First-principles data

| Compound | Symmetry | System | Functional | Remark | Result |
|---|---|---|---|---|---|
| orthorhombic In2TiO5 | Cmcm, #63 | neutral missing In atom, 48-atom cell | HLE17 | doubtful | net spin moment of the cell 1 μB; largest spin moment on one atom 0.679 μB |
| Sn3S5Se | - | 2D form | PBEsol | doubtful | electron affinity 5.15 eV |